Calculated properties

PET-MAD-S 1.6 (machine-learned potential) run on Al4P2BiAs in I-4 finished: ΔEf = -0.46 eV per atom
MACE-MPA-0 (machine-learned potential) run on CaCuSn in Pnma, As_Sn center, substituted fraction x = 1/8 finished: ΔE_sub = -0.68 eV
r²SCAN+SOC run on BaSr2Cu in R3m, Sc_Sr center (site 1 of 2), substituted fraction x = 1/14 finished: density of states N(E) averaged over approximately EF ± 0.4 eV = 1.060 states/eV per atom
hybrid DFT (HSE06) run on Li3LaAs2, (10-10) film, thickness of about 11 Å, with substitution of the outermost Li by Ag finished: calculated bandgap = 0.62 eV
DFT (PBEsol) run on AuCrTe2(11-20) in R-3m, 9.9 Å slab finished: specific surface energy = 0.44 J/m2
PET-OMat-S (machine-learned potential) run on HfMn in Fd-3m, Ti_Hf center, substituted fraction x = 1/12 finished: ΔE_sub = 0.03 eV
r²SCAN+D3(BJ) run on MgHgZnS3 in P3m1, neutral V_Zn center (site 2 of 2), cell size N_atoms = 48 (remark: doubtful: the moment doesn't fit the electron count, so bands are partly filled on this k-mesh) finished: total spin magnetic moment of the cell = 1.556 μ_B, maximum local spin moment = 0.270 μ_B
DFT (LDA) run on TaWS4 in P-6m2 finished: density of states N(E) averaged over approximately EF ± 0.4 eV = 0.346 states/eV per atom
vdW-DF3-opt2 run on Si-III, Bi_Si center, substituted fraction x = 1/64 finished: ΔE_sub = 1.42 eV
MS-B86bl run on Bi6Cu2SiGeSe14 in P3 (remark: doubtful: it includes the strain energy of another functional's geometry) finished: alloy formation enthalpy from the P63 parent compounds Bi3CuSiSe7 and Bi3CuGeSe7 = 0.173 meV atom⁻¹
LDA (VWN) run on MgBeSnPbP4 in I-4 (remark: doubtful: it includes the strain energy of another functional's geometry) finished: alloy formation enthalpy from the I-4 parent compounds MgBeSn2P4 and MgBePb2P4 = 6.225 meV atom⁻¹
DFT (PBEsol) run on Zr2GaSeS3 in C2/m finished: calculated density = 4.400 g/cm^3, mean NN distance = 2.626 Å, a-axis length = 12.44 Å, lattice parameter b = 7.173 Å, unit cell dimension c = 7.233 Å, lattice angle β of the conventional cell = 90.90 degrees
DFT (PBEsol) run on LaRuFeSi2 in I-4m2, Y_La center, substituted fraction x = 1/5 finished: ΔE_sub = -0.13 eV
LAK run on YInGeS4 in P21 finished: calculated largest gap near EF = 2.143 eV, calculated E_gap (HOMO-LUMO) = 2.143 eV
DFT (r2SCAN) run on CuAuO2 in P63/mmc finished: net spin moment = 0.42 μB/atom
v2-sregTM run on MnAlSi(001) in P4/nmm, 11.4 Å slab finished: workfunction = 4.76 eV